crystal	symmetry	system	theory	remark	result
AlAs	F-43m	Mn on Al's site at the Al core of the 90° Shockley partial, Burgers vector 1/6⟨112⟩, line along ⟨110⟩, glide plane (111), core structure: glide set, with the double-period reconstruction, one defect per 16.1 Å of line	r2SCAN meta-GGA	-	nearest-neighbour distance of Mn in the bulk, charge state -1 2.51 Å; Löwdin charge of Mn in the bulk, charge state -1 1.09 e; local magnetic moment of Mn in the bulk host, charge state -1 (Hirshfeld partitioning) 4.40 μB
single Mn atom inserted into an organosilicate glass network (SiCOH) with a 2:3 ratio of methyl groups to Si atoms	-	q = +1, ensemble mean over amorphous models, lowest-energy site in each	r2SCAN meta-GGA	this method missed its lab check; the glass is a bond-switching model	distance from Mn to its nearest neighbor 2.09 Å